Formula & Case & Functional & Remark & E$_{th}$ (thermochemical, 0 K) [eV] \\
\hline
electron-impact fragmentation of SnOI gas into the cation SnI⁺ and the atomic anion O⁻ & - & r2SCAN-D4//ωB97X-D3(BJ) & not checked against measurements & 9.13 \\
dissociative electron attachment to gas-phase AsCl$_3$ yielding Cl⁻ and AsCl$_2$ & - & PBE0-D3(BJ)//ωB97X-D3(BJ) & not checked against measurements & -0.37 \\
dissociative electron attachment to gas-phase SnH(SiH$_3$) yielding H⁻ and Sn(SiH$_3$) & - & ωB97M-V//ωB97X-D3(BJ) & not checked against measurements & 1.79 \\
gas-phase ion-pair formation e⁻ + ZrCpMe → ZrCp⁺ + CH3⁻ + e⁻ & - & PBE0-D3(BJ)//ωB97X-D3(BJ) & not checked against measurements & 8.47 \\
reaction CF$_3$CN(g) + e⁻ → CF$_3$⁻(g) + CN(g) & parent molecule: trifluoroacetonitrile & B2GP-PLYP-D3(BJ)//ωB97X-D3(BJ) & not checked against measurements & 3.26 \\
the gas-phase dissociative electron attachment e⁻ + Zr(MeCp)Me(OMe) → Zr(MeCp)(OMe) + CH3⁻ & - & ωB97M-V//ωB97X-D3(BJ) & not checked against measurements & 3.04 \\
the gas-phase dissociative electron attachment e⁻ + NbF2Cl → NbF2 + Cl⁻ & - & r2SCAN-D4//ωB97X-D3(BJ) & not checked against measurements & 0.86 \\
gas-phase dissociative electron attachment e⁻ + MoCpH → MoCp⁻ + H & - & B2GP-PLYP-D3(BJ)//ωB97X-D3(BJ) & not checked against measurements; a ground state's spin is unsure & 2.23 \\